Calculated properties

BiAsF10 in P4/m by HSE06 hybrid DFT (remark: doubtful: it includes the strain energy of another functional's geometry) => formation energy referenced to the I4/m phases of BiF5 and AsF5 36.61 meV per atom